With r2SCAN+rVV10, we obtain for the reaction Ru(tmm)(CO)3 → Ru(tmm)(CO)2* + CO (Ru(tmm)(CO)3 = tricarbonyl(trimethylenemethane)ruthenium) on aminated m-HfO<sub>2</sub>(001) slab carrying bridge-bonded NH<sub>2</sub> (3.8 nm⁻²) and bridge-bonded OH (3.8 nm⁻²) (1.06 nm² surface unit cell) (remark: the slab has a lower form) a d<sub>TS</sub>(Ru–O) of the bond formed in the reaction of 3.01 Å, a d<sub>TS</sub>(Ru–C) of the bond cleaved in the reaction of 2.89 Å, a lower bound on the saddle-point imaginary frequency of 98 1/cm and a ΔE<sub>ZPE</sub> of the transition state with respect to the isolated reactants of -0.04 eV. Calculations on the reaction Ru(acac)2(CO)2 → Ru(acac)2(CO)* + CO (Ru(acac)2(CO)2 = bis(acetylacetonato)dicarbonylruthenium) on hydroxylated monoclinic ZrO<sub>2</sub>(-111) facet bearing 4.5 bridging OH groups per square nanometer (1.33 nm² surface unit cell) with r2SCAN+rVV10 yield a d<sub>TS</sub>(Ru–O) of the bond formed in the reaction of 2.94 Å, a d<sub>TS</sub>(Ru–C) of the bond cleaved in the reaction of 2.82 Å and a lower bound on the saddle-point imaginary frequency of 85 1/cm.